Computed values

At the rVV10 level, AgNCO [P21/m] shows a calculated smallest direct gap of 2.969 eV.